Calculated properties

## orthorhombic SnSSe (Pmc2$_{1}$)
r²SCAN results
remark: doubtful: it includes the strain energy of another functional's geometry
energy relative to the Pmn21 ordering: 2.164 meV per atom

## rhombohedral Fe$_{4}$CoIn$_{2}$ (R$\bar{3}$m), uniaxial strain ε = -0.75% along [0001]
PBEsol results
net magnetization: 1.44 μB per atom

## trigonal NbMoInC (P$\bar{3}$m1)
PBEsol results
min. optical phonon freq. at Γ (imag. as negative): 68.55 cm-1

## trigonal Hf$_{2}$Co$_{3}$Si$_{4}$ (P$\bar{3}$m1)
N12 results
heat of formation: -0.51 eV atom⁻¹

## tetragonal Ni$_{4}$Se (I$\bar{4}$2m), keeping the Pd$_{4}$Se lattice
r²SCAN results
net magnetization: 0.39 μB per atom

## orthorhombic V$_{2}$CrSi$_{6}$ (C222), +2% biaxial strain parallel to (100)
WC results
density of states within about 0.2 eV of the Fermi energy: 0.613 states/eV per atom

## Ti4CoNi3 (P-1), P-1 order with 38% unlike pairs
PBEsol results
density of states within about 0.4 eV of the Fermi energy: 0.824 states/eV per atom
E − E(Cm order, 50% unlike pairs): -2.638 meV per atom

## rhombohedral Sc$_{2}$MnTiO$_{6}$ (R3)
PBEsol+DMFT results
largest paramagnetic-state d-shell local moment at long times: 4.787 μ_B
largest equal-time local magnetic moment of any d shell: 4.810 μ_B

## tetragonal AgAlGeO$_{4}$ (I$\bar{4}$)
r²SCAN results
remark: doubtful
harmonic average of the effective mass of holes over crystal directions: 4.633 mₑ

## L10 AuCu (P4/mmm), uniaxial strain ε = -0.8% along [110]
EAM (force field) results
remark: doubtful: it relaxed to a cell whose proportions differ from the given one's by over 8%
strain energy E$_{s}$: 0.232 meV per atom
uniaxial stress σ (positive in tension): -0.658 GPa

## trigonal Nb$_{2}$Ta$_{2}$S$_{5}$Se$_{3}$ (P3m1), under an applied pressure of 3 GPa
rev-vdW-DF2 results
volume: 18.9 A^3/atom

## tetragonal TiNbAu$_{8}$Ag$_{2}$ (P4/mmm)
r²SCAN results
density of states within about 0.4 eV of the Fermi energy: 0.444 states/eV per atom
spin polarization around the Fermi energy: 7.30 %
largest local magnetic moment (spin contribution): 0.818 μ_B

## orthorhombic SnSi$_{4}$C$_{3}$Ge$_{2}$ (Imm2), +0.5% biaxial strain parallel to (100)
r2SCAN+rVV10 results
maximum first-shell Si–neighbour separation r$_{max}$: 1.916 angstrom
strain perpendicular to the (100) plane: -0.194 %

## rhombohedral In$_{2}$Ga$_{4}$AlAs$_{7}$ (R3m)
PBEsol results
volume: 24.3 A^3/atom

## triclinic SrSbS$_{4}$ (P$\bar{1}$)
HSE06 results
calculated band-gap energy: 1.55 eV

## cubic BaSrLaRuO$_{6}$ (F$\bar{4}$3m)
r2SCAN+rVV10 results
remark: not the ground state; doubtful
harmonic average of the effective mass of holes over crystal directions: 1.911 mₑ

## Pb2Cd2SeTe3 (I4/mmm)
LDA results
remark: doubtful: it includes the strain energy of another functional's geometry
heat of formation: -0.29 eV atom⁻¹

## MgScZr (I4mm)
PBEsol results
second-order elastic constant C$_{13}$: 47.17 GPa
second-order elastic constant C$_{33}$: 80.69 GPa
second-order elastic constant C$_{44}$: 50.06 GPa
Poisson's ratio (Hill): 0.265
longitudinal acoustic velocity (polycrystalline average): 5.210 km/s
polycrystalline transverse sound velocity: 2.947 km/s

## rhombohedral CdGaSbS (R3m)
PET-OMat-S (machine-learned potential) results
volume: 28.2 A^3/atom

## triclinic AlSeCl$_{7}$ (P1)
PET-MAD-S 1.6+D3(BJ) (machine-learned potential) results
heat of formation: -1.11 eV atom⁻¹

## ZnGa2SnO6 (R3)
HSE06+BSE results
median of the energy distribution of optical transitions: 8.962 eV

## hexagonal La$_{3}$Zn$_{4}$Si$_{2}$ (P$\bar{6}$2m), keeping the Sc$_{3}$Zn$_{4}$Si$_{2}$ lattice
HSE06 results
second-order elastic constant C$_{33}$: 295.2 GPa
second-order elastic constant C$_{44}$: 127.0 GPa
Poisson's ratio (Hill): 0.329
longitudinal acoustic velocity (polycrystalline average): 5.775 km/s
polycrystalline transverse sound velocity: 2.918 km/s
Θ$_{D}$ (elastic): 381.1 K

## tetragonal magnesium acetylide (P4$_{2}$/mnm), +3% biaxial strain parallel to (100)
PBEsol results
remark: doubtful
harmonic average of the effective mass of holes over crystal directions: 1.451 mₑ

## orthorhombic MnNi$_{5}$Cu$_{6}$ (Immm), under an applied pressure of 9 GPa
r²SCAN results
net magnetization: 0.48 μB per atom